Formula & Symmetry & Theory & Total magnetic moment per atom [μB per atom] \\
\hline
TiCr2Al & Fm-3m, #225 & r2SCAN meta-GGA & 0.25 \\
MoRu3 & P63/mmc, #194 & r2SCAN meta-GGA & 0.00 \\